{"formula": "MoO2Br2* → MoO2Br* + Br* step on Si-terminated t-MoSi2(112) at a CH3 precoverage of 6.5 nm⁻²", "case": "1.24 nm² cell", "xc": "harmonic transition-state theory on r2SCAN+rVV10//rev-vdW-DF2", "remark": "the same calculation in rev-vdW-DF2 missed its lab check on clean surfaces' barriers; the layer has a lower arrangement that the search missed; the saddle has no imaginary mode on a rigid slab; the surface itself rearranges; the layer rearranges into a higher form than its reference, and a lower one may exist; may include a further rebuilding of the surface; may be too fast, as any rise to the separated fragments isn't counted", "log10 of the reaction probability per collision from the gas (300 °C, if the layer doesn't block it)": 0.0}
{"formula": "alpha-quartz SiO2", "sg": "P3221", "case": "P on Si's site next to interstitial H, net spin 0 μB at charge 0 and 1 μB at charge -1", "xc": "HISS", "remark": "one charge is never the lowest (negative U); one vibration describes it poorly; from an extrapolated curve; such barriers missed their lab check, and real ones can be far lower", "Marcus capture barrier (electron capture at charge 0) [eV]": 0.48, "Marcus capture barrier (hole capture at charge -1) [eV]": 1.93}
{"formula": "Ga2O3 in the amorphous phase", "case": "O atom (bonded to 2 Ga at 1.84 to 1.90 Å), defect-free, quenched sample 6", "xc": "HSE06 on r2SCAN geometries", "remark": "such values missed their lab check; a learned potential made the glass", "quadrupole coupling C_Q of ¹⁷O [MHz]": -4.83}
{"formula": "decomposition of AlH(CH3O)* to AlH* + CH3O* on D0₂₃-structured (I4/mmm) ZrAl3(110) with Al termination", "xc": "rev-vdW-DF2", "remark": "this method puts whole depositions too far uphill", "reaction energy (each species adsorbed separately) [eV]": 0.15}
{"formula": "amorphous In-Zn mixed oxide with a molar In-to-Zn ratio of 1:1", "case": "O atom (of a hydroxyl; neighbours In at 2.07 Å (which has 5 O), In at 2.30 Å (6 O), In at 2.47 Å (6 O); H at 1.010 Å; 1.01 Å from the defect) at interstitial H (charge +1; as a hydroxyl; nearest metals In at 2.6 Å, Zn at 2.6 Å, In at 2.6 Å, In at 2.7 Å and In at 3.2 Å)", "xc": "LAK ΔSCF on r2SCAN geometries", "remark": "a learned potential made the glass; without the cell's charged background, about 0.2 eV higher per unit of positive charge", "core-level O 1s binding-energy shift (relative to its element's mean in the defect-free film) [eV]": 1.39}
{"formula": "carbon", "sg": "#227", "case": "(B(C) + Sn(C)) complex, in its lowest form at each charge", "xc": "r2SCAN", "remark": "the pair may not be bound", "transition level above valence band (0/-1) [eV]": 2.02, "pressure coefficient of the transition level's height above the valence band (0/-1) [meV/GPa]": 5, "pressure coefficient of the transition level's depth below the conduction band (0/-1) [meV/GPa]": 0}
{"formula": "amorphous InGaZnO4 surface carrying 6.9 × 10¹⁴ OH/cm²", "case": "band of the O-H stretch of weakly hydrogen-bonded OH bonded to two Zn (one mode per cell) at the reacting site after the step O-H* + TiCl4 → O-TiCl3* + HCl, 1.2 nm² cell", "xc": "r2SCAN+rVV10", "remark": "one small patch, and a learned potential made the glass; the product may have lower forms", "mean length of the stretching bonds [Å]": 0.963, "Cartesian force constant between the bond's two atoms (along the bond) [eV/Å²]": 49.1, "hydrogen-bond length from H to Cl [Å]": 2.53}
{"formula": "disilicon dinitride oxide", "sg": "#36", "case": "(B(Si) + N(O)) complex, in its lowest form at each charge", "xc": "HSE06", "remark": "not checked against measurements", "transition level above valence band (0/-1) [eV]": 1.84, "pressure coefficient of the transition level's height above the valence band (0/-1) [meV/GPa]": 11, "pressure coefficient of the transition level's depth below the conduction band (0/-1) [meV/GPa]": 47}
{"formula": "amorphous In-Zn mixed oxide with a molar In-to-Zn ratio of 5:1", "case": "In atom (bonded to 6 O; 3.88 Å from the defect) at interstitial H (charge +1; as a hydroxyl; nearest metals Zn at 2.4 Å, In at 2.7 Å, In at 2.8 Å, In at 3.0 Å and In at 3.5 Å)", "xc": "r2SCAN", "remark": "such values missed their lab check, which had only other elements; a learned potential made the glass", "quadrupole coupling C_Q of ¹¹⁵In [MHz]": 118, "field-gradient asymmetry η": 0.68}
{"formula": "anatase TiO2", "sg": "I41/amd", "case": "Zn on Ti's site, net spin 1 μB at charge +1 and 0 μB at charge 0", "xc": "DD-r2SCAN", "remark": "the same atoms are lower as another defect; such barriers missed their lab check, and real ones can be far lower", "classical capture barrier from the configuration-coordinate curves (electron capture at charge +1) [eV]": 0.35}
{"formula": "fluorinated m-HfO2(-111) (18.3 F/nm²)", "case": "one impact of a neutral 50 eV Ne atom, incident along the normal, aimed at a point 0.1 Å from the highest Hf atom, on a line that passes 0.54 Å from F 1.8 Å above the top and 0.10 Å from Hf at the top, slab at 0 K, depths below the host's highest atom, negative above it", "xc": "r2SCAN molecular dynamics", "remark": "one trajectory, not a mean", "kinetic energy of the projectile (at 26 fs) [eV]": 12.53, "kinetic energy of the projectile (at 46.9 fs) [eV]": 10.10, "kinetic energy of the projectile (at 66.9 fs) [eV]": 10.00, "kinetic energy of the projectile (at 80.2 fs) [eV]": 10.01, "kinetic energy of the projectile (at 100 fs) [eV]": 10.15}
{"formula": "MoO2F2 adsorbed on Mo(110) precovered with 14.3 Zn per nm²", "case": "1.12 nm² cell", "xc": "RPBE//rev-vdW-DF2", "remark": "the same calculation in rev-vdW-DF2 missed its lab check on clean surfaces; it may split as it lands", "change in adsorption energy from the clean surface (positive if weaker) [eV]": 2.55}
{"formula": "rhodium aluminide", "sg": "#221", "case": "Ni(Rh) center", "xc": "RPBE on r2SCAN geometries", "remark": "not checked against measurements", "solution energy (against bulk Ni and bulk Rh) [eV]": 1.16}
{"formula": "otherwise adsorbate-free Si(001)-(2×1) capped by one monolayer of Ge", "case": "reaction SiH2CH3* → SiH(CH3)* + H* (decomposition of an adsorbed fragment; the group's H moves to a surface Ge atom that is three or more bonds from its site, and its Si atom bonds to a surface Ge atom that is two bonds from its site) at the two atoms of one dimer (Ge-SiH2CH3 and Ge-H), 2.36 nm² cell", "xc": "r2SCAN+rVV10", "remark": "not checked against measurements; a state with two lone dangling bonds may have a lower, spin-polarized form; the reference surface relaxed to a lower form", "reaction energy [eV]": 0.10}
{"formula": "Ta2C", "sg": "P-3m1", "case": "Ir migration by the vacancy mechanism, on Ta's site, paired with a vacancy of Ta", "xc": "optB86b-vdW on r2SCAN geometries", "remark": "the same calculation in r2SCAN missed its lab check", "activation energy of diffusion at a fixed vacancy concentration [eV]": 1.92}
{"formula": "β-Si3N4(0001) with a mixed termination of 6.0 NH2 nm⁻² and 6.0 NH nm⁻²", "case": "etch step (*N)2SiF2 + SF4(g) → (*N)SiF3 + *N(SF3) (SF4 breaking the Si-N back bond; once the site has reacted with 1 HF; the site also has a dative bond to *NH2), 1.50 nm² cell", "xc": "HSE06-D3(BJ)//r2SCAN+rVV10", "remark": "not checked against measurements", "adsorption energy before reaction (negative if bound) [eV]": -0.62, "reaction energy (from the separated reactants to the product) [eV]": 0.51}